{"formula": "CoNiSi4", "sg": "P4/mmm", "case": "neutral antisite silicon on the nickel sublattice (Si(Ni)), 24-atom supercell, referenced to the pure elements", "xc": "r2SCAN", "remark": "doubtful: it includes the strain energy of another functional's geometry", "formation energy E_f [eV]": 3.40}
{"formula": "BiSb3Te6", "sg": "P1", "case": "neutral vacant antimony site (Va(Sb)) (site 3 of 3), 30-atom supercell, referenced to the pure elements", "xc": "PET-MAD-S 1.6+D3(BJ) (machine-learned potential)", "formation energy E_f [eV]": 1.60}
{"formula": "trigonal selenium", "sg": "P3221", "case": "neutral copper at an interstitial site (Cu(i)), 27-atom supercell, referenced to the pure elements", "xc": "r2SCAN+D3(BJ)", "remark": "doubtful: it includes the strain energy of another functional's geometry", "formation energy E_f [eV]": 1.36}
{"formula": "rock-salt TiN", "sg": "Fm-3m", "case": "neutral N vacancy, 32-atom cell, N-rich", "xc": "MACE-MPA-0 (machine-learned potential)", "formation energy E_f [eV]": 2.52}
{"formula": "CdO6Zn5", "sg": "P3m1", "case": "neutral lithium at an interstitial site (Li(i)), 36-atom supercell, referenced to the pure elements", "xc": "SevenNet-0+D3(BJ) (machine-learned potential)", "formation energy E_f [eV]": -1.49}
{"formula": "BiRbTl2", "sg": "I4/mmm", "case": "neutral vacant thallium site (Va(Tl)), in-plane strain: -0.8% biaxial, plane: (001), cell size: 32 atoms, μ_i = μ_i(pure element)", "xc": "PBE", "formation energy E_f [eV]": 0.16}
{"formula": "w-boron nitride", "sg": "P63mc", "case": "neutral hydrogen at an interstitial site (H(i)), 36-atom host supercell, B-rich regime", "xc": "WC", "remark": "doubtful: it includes the strain energy of another functional's geometry", "formation energy E_f [eV]": 5.25}
{"formula": "N3Ti2Zr", "sg": "P-3m1", "case": "neutral hydrogen at an interstitial site (H(i)), 24-atom supercell, referenced to the pure elements", "xc": "PBE", "formation energy E_f [eV]": 1.82}